First-principles data

Task: estimate the PET-OMAD-S (machine-learned potential) result for Si7C3 (R3m).
Answer: GH 64.43 GPa, Young's modulus E in the Hill approximation 164.7 GPa, polycrystalline Poisson's ratio ν (Hill average) 0.278, calculated Vickers hardness (empirical relation) 9.729 GPa, polycrystalline longitudinal sound velocity 8.531 km/s and transverse sound velocity vt of the polycrystalline aggregate 4.731 km/s

Task: estimate the PBE+D3(BJ) result for Ge3Si3N8 (Pm) (-1% biaxial strain in the (001) plane) (remark: doubtful).
Answer: orientationally averaged effective hole mass (harmonic average) 1.361 m₀

Q: What does hybrid DFT (HSE06) give for InMnO3 (P63/mmc) (-1.6% biaxial strain in the (0001) plane) (remark: not the ground state)?
A: The calculated band-gap energy is 0.0 eV.

Q: What does PBE+D3(BJ) give for 1T-titanium diselenide (P-3m1)?
A: The wavenumber of the lowest-lying optical phonon at the Brillouin zone centre (negative if imaginary) is 139.9 1/cm.